substitutional nitrogen impurity (N_O) in amorphous In-Ga-Zn-O of composition In:Ga:Zn = 2:2:1, averaged over sites / HSE06 (relaxed in HSE06) (remark: a learned potential made the glass; not checked against measurements, and a related check on crystals missed) / (1+/0) defect level below the bottom of the conduction band: 0.97 eV / (0/1−) defect level below the bottom of the conduction band: 0.81 eV / (1+/1−) defect level above the top of the valence band: 1.67 eV / (1+/0) defect level above the top of the valence band: 1.59 eV / (0/1−) defect level above the top of the valence band: 1.74 eV
Si(100)-(2×1) with two Cl per dimer, one on each dimer atom, tricarbonyl(2,3-dimethylbutadiene)ruthenium adsorbed, 1.18 nm² surface unit cell / transition-state theory on optB88-vdW//r²SCAN+rVV10 (remark: not checked against measurements) / log10(k$_{des}$/s⁻¹) for molecular desorption at 150 °C: 10.8 / log10(k$_{des}$/s⁻¹) for molecular desorption at 250 °C: 12.2 / log10(k$_{des}$/s⁻¹) for molecular desorption at 350 °C: 13.1
OH-terminated a-MoO$_3$ (4.1 OH/nm²) as a model for molybdenum native oxide, reaction [C6H5N]H* + MoO2Cl2 → [C6H5N]MoO2Cl* + HCl at a full inhibitor layer of aniline (bound by aniline + OH* → C6H6N* + H2O; 2.7 per nm²), less one molecule per cell,, 1.46 nm² surface unit cell / optB88-vdW//r²SCAN+rVV10 (remark: not checked against measurements; one patch of a glass that a learned potential made) / reaction energy with the products still adsorbed, referenced to the separated reactants: 0.13 eV / reaction energy between isolated reactants and isolated products: 0.47 eV
clean (110) facet of Mo, full inhibitor layer of 1,3-diisopropylimidazol-2-ylidene (bound by IiPr → C9H15N2* + ½ H2), A = 1.54 nm², θ = 2.0 molecules nm⁻² / r²SCAN+rVV10 (remark: this method missed its lab check on layers' densities and losses) / layer-averaged reaction energy per molecule: -2.94 eV / energy change on re-adsorption of the most loosely bound inhibitor molecule: -2.35 eV
Sc(N(CH3)2)3 adsorbed on Al/Sc-terminated Al3Sc(111) / rev-vdW-DF2 (remark: this method missed its lab check) / adsorption energy (negative values indicate binding): -2.76 eV / formation energy referenced to solid Sc and gas-phase CH$_4$, NH$_3$ and H$_2$: 2.02 eV
Si vacancy near the interface of pseudomorphic Si$_{0.5}$Ge$_{0.5}$ on Si(001), 2.0 Å deep on the Si side of interface 1, 4 Si bonds at the site / HSE06 (remark: one site in one model; this method missed its lab check) / A$_{iso}$(29Si) of the atom with the highest spin population, q = -1: -387.0 MHz
free-standing α-PbO$_2$-type (Pbcn) TiO$_2$(100) slab with 6 cation layers, clean slab, indexed to a 4.5 × 5.5 × 4.9 Å bulk cell / r²SCAN on r²SCAN+rVV10 geometries (remark: not checked against measurements; these methods wrongly put other TiO2 phases below rutile) / formation energy from the bulk rutile polymorph (P42/mnm): 393.4 meV per cation / bulk energy difference ΔE (parent crystal minus P42/mnm rutile): -19.5 meV per cation
the reaction Al(CH3CH(CH2)CH3)2Cl* → Al(CH3CH(CH2)CH3)Cl* + CH3CH(CH2)CH3* on Al/Ir-terminated IrAl(110) / r²SCAN+rVV10//rev-vdW-DF2 (remark: the same calculation in rev-vdW-DF2 missed its lab check; an adsorbate has partly split) / activation energy from the adsorbed reactant: 0.59 eV
the gas-phase dissociative ionization e⁻ + Mo(CO)2(PH3) → Mo(CO)(PH3)⁺ + CO + 2 e⁻ / ωB97M-V//ωB97X-D3(BJ) (remark: not checked against measurements; unsure, as CCSD(T) disagrees) / thermochemical threshold E$_{th}$(0 K): 7.94 eV
wurtzite-type GaN with magnesium substituted on 25% and silicon on 25% of the cation sites, no applied stress, one SQS realization with cell contents Ga$_{24}$Mg$_{12}$Si$_{12}$N$_{48}$ / HSE06 (remark: this method missed its lab check) / theoretical electronic band gap (counting any defect levels): 3.23 eV
TiN(100) (bare) versus OH-terminated a-SiO$_2$ at 4.1 per nm², initial uptake of bis(tert-butylimido)bis(dimethylamido)molybdenum after the inhibitor butylphosphonic acid (100 Pa; a full layer wherever it stays), precursor pressure at the surface 10 Pa / transition-state theory on optB88-vdW//r²SCAN+rVV10 (no better than guessing on published processes) (remark: r2SCAN+rVV10 missed its lab check on sticking probabilities; first steps on ideal surfaces, not a film's selectivity; one patch of a glass that a learned potential made; the slab has a lower form; this approach missed its lab check on selectivity; uptake on SiO2 is rough; uptake on TiN(100) is rough) / log10(rate on TiN(100) / rate on SiO$_2$) at 150 °C: -113.6 / log10(rate on TiN(100) / rate on SiO$_2$) at 250 °C: -93.5 / log10(rate on TiN(100) / rate on SiO$_2$) at 350 °C: -78.8
SF$_6$ adsorbed on the clean GaN(10$\bar{1}$0) surface, coverage 1.01 per nm², reacted: split into SF3 (on N), F (on N) and 2 × F (on Ga), 3 S-F bonds opened / RPBE-D3//r²SCAN+rVV10 (remark: not checked against measurements; other products may be lower) / reactive adsorption energy relative to the gas-phase molecule (negative = exothermic): -2.70 eV
H$_2$Se on fluorinated α-Al$_2$O$_3$(0001) with 15.3 bridging F/nm², associative (non-dissociative) adsorption at 0.73 nm⁻² / r²SCAN+rVV10 / net Bader charge of the adsorbate: 0.02 e / adsorption-induced vacuum level shift: 0.15 eV
pair of neutral As and Tl atoms in vacuum, most stable electronic state found, E = 0 for the dissociated atoms / scalar-relativistic PBE0 (remark: not checked against measurements) / interaction energy at a separation of 0.35 Å: 9193.2 eV / interaction energy at a separation of 0.4 Å: 6342.3 eV / interaction energy at a separation of 0.45 Å: 4483.4 eV / interaction energy at a separation of 0.5 Å: 3197.5 eV / interaction energy at a separation of 0.6 Å: 1695.8 eV / interaction energy at a separation of 0.7 Å: 972.9 eV
film of nitrogen-terminated, (111)-oriented rock-salt TaN, 7 atomic planes thick, between two (110) faces of C11b-phase MoSi$_2$, layers given from bottom to top, coincidence supercell of 3:7:3 surface cells, strain ≤ 3.3%, close-packed directions rotated by 19° then 19° from one crystal to the next / r2SCAN (remark: an idealized interface) / out-of-plane separation Δz between the adjoining surfaces of TaN and the lower MoSi$_2$: 1.93 Å / shortest Si-N distance across the bottom TaN/MoSi$_2$ interface: 1.83 Å / shortest Si-Ta distance across the bottom TaN/MoSi$_2$ interface: 2.90 Å / shortest Mo-N distance across the bottom TaN/MoSi$_2$ interface: 2.21 Å / shortest Mo-Ta distance across the bottom TaN/MoSi$_2$ interface: 2.88 Å
wz-GaN with a cation-site La concentration of 8.33%, no applied stress, one SQS realization with cell contents Ga$_{44}$La$_4$N$_{48}$ / PBEsol (remark: not checked against measurements) / piezoelectric coupling coefficient k$_t$^2: 2.3 %
hexagonal aluminum nitride in P6$_3$mc, hexagonal wurtzite, compressive loading parallel to [2$\bar{1}$$\bar{1}$0], cell otherwise free to deform / r2SCAN / relative volume change at 12% compressive strain: -7.7 % / relative volume change at 14% compressive strain: -9.1 %
bixbyite indium(III) oxide, N$_{\mathrm{O}}$-F$_{\mathrm{i}}$, charge -1, spin 1/2, about C1 symmetry, nucleus: O with 4 In at 2.13 to 2.23 Å, 2.87 Å from the atom with the most spin / HSE06 (remark: a lower, rearranged state exists) / smallest-magnitude principal value of the ¹⁷O hyperfine tensor: -2.07 MHz / oxygen-17 hyperfine interaction tensor eigenvalue with the middle absolute value: -2.81 MHz / ¹⁷O A-tensor eigenvalue of largest magnitude: -24.5 MHz / A$_{iso}$^core(¹⁷O): 5.79 MHz
Al in Fm-3m, cleavage on the (100) plane, cut between atomic planes 1.99 Å apart / r2SCAN / unrelaxed separation energy at an opening displacement of 0.15 Å: 0.063 J/m2 / unrelaxed separation energy at an opening displacement of 0.3 Å: 0.222 J/m2 / unrelaxed separation energy at an opening displacement of 0.45 Å: 0.435 J/m2 / unrelaxed separation energy at an opening displacement of 0.6 Å: 0.671 J/m2 / unrelaxed separation energy at an opening displacement of 0.8 Å: 0.982 J/m2 / unrelaxed separation energy at an opening displacement of 1.05 Å: 1.300 J/m2
Mg substituting for Sn in free-standing monolayer 1T-SnSe$_2$ / dielectric-dependent range-separated hybrid r²SCAN (remark: such values missed their lab check) / (2+/0) defect level above the top of the valence band: 0.55 eV / (2+/0) defect level below the bottom of the conduction band: 1.81 eV / CTL (+2/0) w.r.t. vacuum: -6.49 eV / (0/2−) defect level above the top of the valence band: 1.72 eV / (0/2−) defect level below the bottom of the conduction band: 0.64 eV / CTL (0/-2) w.r.t. vacuum: -5.33 eV
gas-phase EI fragmentation pathway SnCl$_2$(OH$_2$) + e⁻ → [SnCl$_2$]⁺ + H$_2$O + 2e⁻ / PBE0-D3(BJ)//ωB97X-D3(BJ) (remark: not checked against measurements) / thermochemical threshold E$_{th}$(0 K): 10.48 eV
an interstitial O2 molecule in amorphous In-Ga-Zn oxide (In:Ga:Zn = 3:1:2), at a site beside a void where it rests at charge 0 as a triplet O2 molecule, with O bonded to Zn at 2.45 Å, and O bonded to no metal, Fermi level at the conduction band minimum, against O2 gas / DD-PBE0 (remark: a learned potential made the glass; not checked against measurements, and a related check on crystals missed; without dispersion; one site in one model; includes a lasting rearrangement of the glass) / defect formation energy, q = -1: 0.62 eV
rock salt-type AlN:Sr,Sn (4.17% Sr, 4.17% Sn, relative to all cations), no applied stress, one SQS realization with cell contents Al$_{44}$Sr$_2$Sn$_2$N$_{48}$ / r²SCAN+rVV10 / V per cation: 17.57 Å^3
monoclinic HfO2 in P21/c, Ti on Hf's site next to interstitial H, charge 0, spin 1/2, about C1 symmetry, nucleus: Hf with 7 O at 2.04 to 2.24 Å, 3.51 Å from the atom with the most spin / HSE06 (remark: hardly checked against measurements for such a metal; the isotropic part lacks core polarization) / ¹⁷⁷Hf Fermi contact hyperfine interaction: 5.52 MHz / axial hyperfine constant b of hafnium-177 with A∥ = a + 2b: 0.21 MHz